{"compound": "AlInAsSb", "space_group": "#25", "system": "neutral Sb vacancy, pure-element reservoirs, 32-atom supercell", "method": "DFT-PBE", "defect formation energy [eV]": 2.32}
{"compound": "(11-20) SnPb4S2Te3 surface", "space_group": "#166", "system": "film 4.4 angstroms in thickness", "method": "HSE03", "calculated smallest valence-to-conduction band gap at the same k-point [eV]": 1.678}
{"compound": "AlTa3C2", "space_group": "#194", "system": "W substitutional on Ta (6-fold site), 16.7% W substitution", "method": "DFT-r2SCAN", "a [Å]": 3.084, "lattice parameter c [Å]": 19.13, "average bond length at the dopant site (6 nearest neighbors) [Å]": 2.185, "relative variation of the volume per atom [%]": -0.848}
{"compound": "Zn3HgCdPbSe6", "space_group": "#8", "method": "PBE0", "calculated band gap [eV]": 2.41}
{"compound": "WZrHf2O8", "space_group": "#115", "method": "r²SCAN+D3(BJ)", "DOS within ~0.4 eV of EF [states/eV per atom]": 0.299, "mixing energy relative to Hf3WO8 and Zr3WO8 in the P-4m2 structure [meV atom⁻¹]": 1.231}
{"compound": "Bi2Sb2As3Br3", "space_group": "Cm", "method": "DFT (LDA)", "remark": "doubtful: it includes the strain energy of another functional's geometry", "ΔHf [eV/atom]": -0.28}
{"compound": "SrSnP", "space_group": "P4/nmm", "system": "(100) surface, 8.6 Å film", "method": "DFT (LDA)", "E_vac − EF [eV]": 3.20}
{"compound": "(11-20) delta′-NbN surface", "space_group": "#194", "system": "film 9.0 angstroms in thickness", "method": "vdW-DF-cx", "DOS within ~0.2 eV of EF [states/eV per atom]": 0.423}
{"compound": "(001) B11 CuTi surface", "system": "film 11.8 angstroms in thickness", "method": "DFT-PBEsol", "surface energy γ [J/m^2]": 3.00}
{"compound": "β-LiAl", "space_group": "Fd-3m", "system": "(110) surface, 11.2 Å film", "method": "DFT-PBE", "DOS within ~0.2 eV of EF [states/eV per atom]": 0.242}
{"compound": "(11-20) ordered Cd0.5Hg0.5S surface", "space_group": "#156", "system": "film 4.2 angstroms in thickness", "method": "DFT-PBE", "EA [eV]": 4.07}
{"compound": "ordered Mo0.75W0.25", "space_group": "#225", "method": "RPBE", "DOS within ~0.4 eV of EF [states/eV per atom]": 0.578}